Calculations on interstitial C in ZrSiO4 in I41/amd with r2SCAN yield a Bader charge of the C atom (defect charge +4) of 2.08 e, a Bader charge of the C atom (defect charge +2) of 1.01 e, a Bader charge of the C atom (defect charge 0) of -0.17 e, a Bader charge of the C atom (defect charge -1) of -0.72 e and a Bader charge of the C atom (defect charge -2) of -1.21 e.
With PBEsol, we obtain for the band of the Hf-F stretch of F bonded to two Hf (mixed with the antisymmetric Hf-F stretch of F bonded to three Hf; the higher in wavenumber of 2 such; 9 modes per cell) on fluorinated monoclinic HfO2(-111), with 18.3 F per nm² (in-plane cell area of 1.3 nm²) a mean length of the stretching bonds of 2.016 Å.
Calculations on Cu on the Ti site (Cu_Ti) in rutile TiO₂ in P4₂/mnm (total magnetization (μB): 2 for q = -1, 1 for q = -2) with DD-r2SCAN + one-dimensional multiphonon theory with HSE06 coupling (remark: depends on the cell's size; such values missed their lab check badly, and real capture can be far faster) yield a direct multiphonon capture cross-section at 300 K (electron capture at charge -1) of 5.1e-23 cm².
Calculations on interstitial H in amorphous In-Sn oxide (In:Sn = 5:1) with r2SCAN (remark: a learned potential made the glass; the activation energy is too high, to judge by measurements on In-Ga-Zn oxides) yield a standard deviation over samples of the long-range migration barrier from the deepest site (charge +1) of 0.10 eV.
Calculations on Y on Zr's site in HfZrO4 in Pc (polar orthorhombic phase, Hf and Zr in alternate (001) planes, charge 0, spin 1/2, about C1 symmetry, nucleus: Y with 7 O at 2.15 to 2.38 Å, part of the defect, 2.38 Å from the atom with the most spin) with HSE06 (remark: a lower, rearranged state exists) yield a net spin on the atom (in its Voronoi cell) of -0.002 electrons and a net d spin on the atom (in its PAW sphere) of -0.003 electrons.
Calculations on an O atom (of a hydroxyl; neighbours Ga at 1.92 Å (which has 5 O), In at 2.10 Å (5 O); H at 0.971 Å; 0.97 Å from the defect) at interstitial H (charge +1; as a hydroxyl; nearest metals Ga at 2.4 Å, In at 2.6 Å, Ga at 3.1 Å, Ga at 3.2 Å and In at 3.2 Å) in amorphous ternary oxide containing indium and gallium in a mole ratio of 1 to 2 with LAK on r2SCAN geometries (remark: such values missed their lab check; a learned potential made the glass; includes a lasting rearrangement of the glass) yield a quadrupole coupling C_Q of ¹⁷O of 7.53 MHz and a field-gradient asymmetry η of 0.62.
With LC-ωPBE-D3(BJ)/SMD//B3LYP-D4, we obtain for the breaking of the Ga-N bond in a cluster model of GaN, GaCl₂(H₂O)-NHGa(OH)₂(H₂O), on reaction with H₃PO₄ in the aqueous phase (extra explicit waters: 3, etchant: 1 M, path: new group binds to the metal first) (remark: this method missed its lab check; includes the metal's uptake of water; the metal may hold too few waters; forms with a further bridge, which can be much lower, were left out) a Gibbs energy of the reactant complex relative to the separated reactants (25 °C) of -8.7 kJ/mol, a Gibbs energy of the first transition state relative to the separated reactants (Ga-O forms, 25 °C) of 14.2 kJ/mol, a Gibbs energy of the intermediate relative to the separated reactants (with the bond whole and a new group other than water on the metal, 25 °C) of -22.8 kJ/mol, a Gibbs energy of the second transition state relative to the separated reactants (Ga-N breaks, 25 °C) of 42.6 kJ/mol and a Gibbs energy of the product complex relative to the separated reactants (25 °C) of -45.4 kJ/mol.
Calculations on Hg on the Mg site (Hg_Mg) in MgO (charge +2, spin 1, about Oh symmetry) with DD-PBE0 on HSE06 geometries yield a net spin on all the Hg atoms of 0.39 electrons, a net spin on all the Mg atoms of -0.01 electrons and a net spin on all the O atoms of 1.62 electrons.